fcc Ir Σ5 (310)[001] symmetric tilt grain boundary with Co segregant, substituting for Ir, 4.28 solute atoms per nm² by LDA + Landauer transport (remark: the same calculation in r2SCAN missed its lab check on pure metals' clean boundaries; the solute hardly binds there; the solute's site lies off the boundary plane; the functionals differ widely on the added resistance; what a magnetic solute adds depends strongly on the functional; may not be converged) → RA_↑ 1.42 fΩ m², spin-down RA product 1.39 fΩ m²
Mn substituting for Al at the Σ11 (113)[1-10] symmetric tilt grain boundary in L12 Al3Sc, 0.9 solute atoms per nm² by LDA + Landauer transport (remark: the same calculation in r2SCAN missed its lab check on pure metals' clean boundaries; what a magnetic solute adds depends strongly on the functional; may not be converged) → RA_↑ 3.24 fΩ m², spin-down RA product 3.42 fΩ m²